cubic cobalt monosilicide (space group P213), V_Si–H complex, H next to 3 Co by DFT-r2SCAN => nearest H–Co separation 1.70 Å, H offset from the closest perfect-lattice Si position (a vacancy) 1.05 Å